{"compound": "bare amorphous HfO2", "system": "bis(ethylbenzene)molybdenum adsorbed, 1.19 nm² cell, gas at 10 Pa", "method": "transition-state theory on HSE06-D3(BJ)//r2SCAN+rVV10", "remark": "not checked against measurements; crowded by its periodic images; one patch of a glass that a learned potential made", "log10 of the fractional coverage of physisorbed or chemisorbed intact molecules in equilibrium with the gas at 250 °C, not counting reactions": 0.0}
{"compound": "bare TiN(100)", "system": "bis(acetylacetonato)dioxomolybdenum adsorbed on a full inhibitor layer of aniline (bound by aniline → C6H6N* + ½ H2; 4.5 per nm²), less one molecule per cell,, 1.78 nm² cell", "method": "transition-state theory on rev-vdW-DF2//r2SCAN+rVV10", "remark": "not checked against measurements; it binds more strongly between the inhibitors; its electronic state is in doubt; rates may be too high at low temperature; with estimated vibrations", "molecular desorption activation energy from the local Arrhenius slope at 250 °C [eV]": 0.65, "lg(k_des/s⁻¹), molecular desorption, T = 150 °C": 10.8, "lg(k_des/s⁻¹), molecular desorption, T = 250 °C": 12.3}
{"compound": "amorphous SiO2 at 4.1 OH·nm⁻² bearing the O-Mo(PhEt)(PhEt·H)* species left when Mo(PhEt)2 reacts with O-H* and the H goes onto one ethylbenzene ring", "system": "reaction Mo(PhEt)(PhEt·H)* + H2 → MoH(PhEt)* + PhEt·H2, surface cell area 1.45 nm², p = 10 Pa", "method": "transition-state theory on ωB97M-V//r2SCAN+rVV10", "remark": "not checked against measurements; a lower path may exist; one patch of a glass that a learned potential made; the precursor's own reaction is doubtful; the slab has a lower form", "log10 of the net rate per site in s⁻¹ at 150 °C, ignoring competing reactions": -12.1}